Q: What does PBE give for CdZnO2 [R3m]?
A: The lowest optical phonon at the zone centre (negative if imaginary) is 62.73 cm⁻¹.

Task: estimate the MACE-MPA-0 (machine-learned potential) result for C5GePb5Sn [Cm, monoclinic].
Answer: lowest optical phonon at the zone centre (negative if imaginary) 53.71 cm⁻¹

Q: What does PBEsol give for Li2O [Fm-3m] (+3.6% biaxial strain in the (110) plane, other dimensions held)?
A: The lowest optical phonon at the zone centre (negative if imaginary) is 361.9 cm⁻¹.

Task: estimate the SevenNet-l3i5 (machine-learned potential) result for ordered TiS1.5Te0.5 [R-3m, rhombohedral].
Answer: lowest optical phonon at the zone centre (negative if imaginary) 56.71 cm⁻¹

Q: What does PBE give for ClO3Rb [R3m, rhombohedral] (+0.8% uniaxial strain along [1-100])?
A: The lowest optical phonon at the zone centre (negative if imaginary) is 69.84 cm⁻¹, the mean electronic relative permittivity is 2.301 and the long-wavelength refractive index (mean over directions) is 1.517.
Experiment gives unstrained ClO3Rb (R3m) a refractive index of 1.484 (at 589 nm, along c).

Task: estimate the PBEsol result for Au2Ti [I4/mmm, tetragonal] (+1.6% biaxial strain in the (001) plane).
Answer: lowest optical phonon at the zone centre (negative if imaginary) 113.8 cm⁻¹

Q: What does PBEsol give for Ba2O6SnTi [Fm-3m, cubic]?
A: The lowest optical phonon at the zone centre (negative if imaginary) is 122.9 cm⁻¹.

Q: What does optB88-vdW give for hafnium(IV) telluride (HfTe2) [P-3m1, trigonal]?
A: The lowest optical phonon at the zone centre (negative if imaginary) is 82.84 cm⁻¹.

Q: What does EAM (force field) give for Fe3Co2Pd5 [C2/m]?
A: The lowest optical phonon at the zone centre (negative if imaginary) is 74.00 cm⁻¹.

Q: What does PET-OMat-S (machine-learned potential) give for CCrN4Nb4 [R3m, rhombohedral]?
A: The lowest optical phonon at the zone centre (negative if imaginary) is 83.37 cm⁻¹.

Task: estimate the PBE result for anatase titania [I4_1/amd, tetragonal] (+3% biaxial strain in the (001) plane).
Answer: lowest optical phonon at the zone centre (negative if imaginary) -67.86 cm⁻¹, mean electronic relative permittivity 6.743, long-wavelength refractive index (mean over directions) 2.597 and birefringence (extraordinary less ordinary index) -0.066
Experiment gives unstrained TiO2 (anatase, I41/amd) an electronic permittivity of 6.25 (single crystal, from square of refractive index), a refractive index of 2.5 (visible light, approximate average value) and a size of the birefringence of 0.073 (at 589 nm, uniaxial negative).

Q: What does Tersoff (force field) give for cubic gallium(III) arsenide (-3% uniaxial strain along [001])?
A: The lowest optical phonon at the zone centre (negative if imaginary) is 347.9 cm⁻¹.

Task: estimate the SevenNet-0 (machine-learned potential) result for Cu6AlSn [Pmm2].
Answer: lowest optical phonon at the zone centre (negative if imaginary) 72.85 cm⁻¹

Q: What does PET-OMat-S (machine-learned potential) give for CaSm [P4/mmm, tetragonal]?
A: The lowest optical phonon at the zone centre (negative if imaginary) is 106.5 cm⁻¹.

Q: What does PET-OMat-S (machine-learned potential) give for GaN3Sc2 [I4/mmm, tetragonal]?
A: The lowest optical phonon at the zone centre (negative if imaginary) is -51.03 cm⁻¹.

Task: estimate the PET-OMAD-S (machine-learned potential) result for a 2D sheet of tin(IV) sulfide (SnS2).
Answer: lowest optical phonon at the zone centre (negative if imaginary) 192.2 cm⁻¹